First-principles data

MgRhSn2 (C2/m), (010) surface; DFT (r2SCAN); workfunction: 4.33 eV
(011)-oriented orthorhombic Pt3W surface (Pmmn); DFT (r2SCAN); workfunction: 5.42 eV
(001)-oriented tetragonal MoScW2 surface (P4/nmm); DFT (r2SCAN); workfunction: 2.87 eV
(001)-oriented monoclinic ClCu5O4 surface (P21/m); r2SCAN+U+rVV10; workfunction: 5.76 eV